{"compound": "defect chalcopyrite ZnAl2Se4", "method": "r2SCAN meta-GGA", "CBM effective mass [m_0]": 0.22}